Compound & System & Functional & Remark & Result \\
\hline
amorphous AlOF & ligand transfer F* + Zn(C2H5)2 → C2H5* + ZnF(C2H5), which hands C2H5 to a top Al atom (originally bonded to 4 F and 2 O), 1.39 nm² cell & rev-vdW-DF2//r2SCAN+rVV10 & not checked against measurements; one site of one small amorphous model; the starting site has a lower form & energy of the most stable bound configuration located relative to reactants at infinite separation -1.23 eV \\
fluorinated monoclinic HfO2(-111), with 18.3 F per nm² & ligand transfer F* + AlCl(CH3)2 → CH3* + AlFCl(CH3), which hands CH3 to a top Hf atom (originally bonded to 5 F and 3 O), 1.31 nm² cell & r2SCAN+rVV10 & not checked against measurements; the starting site has a lower form; the surface is metastable, as it has a lower form & energy of the most stable bound configuration located relative to reactants at infinite separation -1.57 eV \\
ScF$_{3}$(100), fivefold site & ligand transfer F* + SiHCl(CH3)2 → Cl* + SiHF(CH3)2, which hands Cl to a top Sc atom (originally bonded to 5 F), cell area 1.62 nm² & rev-vdW-DF2//r2SCAN+rVV10 & not checked against measurements & energy of the most stable bound configuration located relative to reactants at infinite separation -1.32 eV; reaction energy from the strongest-bound state located to the separated products 1.09 eV \\
fluorinated hexagonal wurtzite (P6_3mc) ZnO(10-10) with 11.9 F/nm² & ligand transfer F* + AlF(CH3)2 → CH3* + AlF2(CH3), which hands CH3 to a top Zn atom (originally bonded to 4 F and 1 O), cell area 1.34 nm² & rev-vdW-DF2//r2SCAN+rVV10 & not checked against measurements; the surface is metastable, as it has a lower form & energy of the most stable bound configuration located relative to reactants at infinite separation -2.26 eV; reaction energy from the strongest-bound state located to the separated products 1.76 eV \\
(111) CaF$_{2}$ & ligand transfer F* + TiCl4 → Cl* + TiFCl3, which hands Cl to a top Ca atom (originally bonded to 7 F), cell area 1.52 nm² & rev-vdW-DF2//r2SCAN+rVV10 & not checked against measurements & energy of the most stable bound configuration located relative to reactants at infinite separation -1.26 eV; reaction energy from the strongest-bound state located to the separated products 0.95 eV \\
ZnF$_{2}$(110) with an extra ZnF$_{2}$ formula unit & ligand transfer F* + Hhfac → hfac* + HF, which hands hfac to the added Zn atom (originally bonded to 5 F), cell area 1.65 nm² & HSE06-D3(BJ)//r2SCAN+rVV10 & not checked against measurements & energy of the most stable bound configuration located relative to reactants at infinite separation -1.80 eV; reaction energy from the strongest-bound state located to the separated products 0.97 eV \\
α-AlF$_{3}$ (01-12) surface with one additional AlF$_{3}$ unit on it & ligand transfer F* + Sn(acac)2 → acac* + SnF(acac), which hands acac to the added Al atom (originally bonded to 5 F), cell area 1.92 nm² & ωB97M-V//r2SCAN+rVV10 & not checked against measurements & energy of the most stable bound configuration located relative to reactants at infinite separation -3.23 eV \\
fluorinated β-Ga2O3(010), with 11.6 F per nm² & ligand transfer F* + SiBr4 → Br* + SiFBr3, which hands Br to a top Ga atom (originally bonded to 3 F and 2 O), 1.37 nm² cell & r2SCAN+rVV10 & not checked against measurements; the surface is metastable, as it has a lower form & energy of the most stable bound configuration located relative to reactants at infinite separation -1.96 eV; reaction energy from the strongest-bound state located to the separated products 0.82 eV \\
(0001) LaF$_{3}$ & ligand transfer F* + BCl3 → Cl* + BFCl2, which hands Cl to a top La atom (originally bonded to 9 F; already with 2 Cl in place of as many F), cell area 1.33 nm² & ωB97M-V//r2SCAN+rVV10 & not checked against measurements & energy of the most stable bound configuration located relative to reactants at infinite separation -2.05 eV \\